Calculated properties

Compound & Case & Functional & Remark & Result \\
\hline
glassy SiN1.333 & tin atom occupying a silicon site (SnSi), mean value for the sites sampled & DFT-HSE06 & this method failed its lab check in oxides; a learned potential made the glass & effective correlation energy U (charge -1) -0.47 eV \\
glassy Si2N2O & holes trapped by the film itself, mean value for the sites sampled & DFT-HSE06 & this method failed its lab check in oxides; a learned potential made the glass & effective correlation energy U (charge +1) 0.87 eV \\
glassy InGaZnO4 & selenium atom occupying an indium site (SeIn), mean value for the sites sampled & DFT-HSE06 & this method failed its lab check; a learned potential made the glass; only 3 of 6 sites gave a value & effective correlation energy U (charge +2) -1.09 eV \\
glassy Sc2O3 & interstitial nitrogen atom (N_i), mean value for the sites sampled & DFT-HSE06 & this method failed its lab check; a learned potential made the glass & effective correlation energy U (charge 0) 0.14 eV; effective correlation energy U (charge -1) 0.68 eV; effective correlation energy U (charge -2) -0.68 eV \\
glassy Al2MgO4 & osmium atom occupying a magnesium site (OsMg), mean value for the sites sampled & DFT-HSE06 & this method failed its lab check; a learned potential made the glass & effective correlation energy U (charge +2) 1.14 eV; effective correlation energy U (charge +1) 1.20 eV; effective correlation energy U (charge 0) 1.07 eV \\
glassy SrTiO3 & tungsten atom occupying a titanium site (WTi), mean value for the sites sampled & DFT-HSE06 & this method failed its lab check; a learned potential made the glass & effective correlation energy U (charge +1) 0.50 eV; effective correlation energy U (charge 0) 0.48 eV \\
glassy SiO2 & chromium atom occupying a silicon site (CrSi), mean value for the sites sampled & DFT-HSE06 & this method failed its lab check; a learned potential made the glass; HSE06 spreads holes too much in silica & effective correlation energy U (charge +1) 1.92 eV; effective correlation energy U (charge 0) 2.87 eV; effective correlation energy U (charge -1) 2.74 eV \\
glassy In2O3 & ruthenium atom occupying an indium site (RuIn), mean value for the sites sampled & DFT-HSE06 & this method failed its lab check; a learned potential made the glass & effective correlation energy U (charge +2) 1.08 eV; effective correlation energy U (charge +1) 1.03 eV \\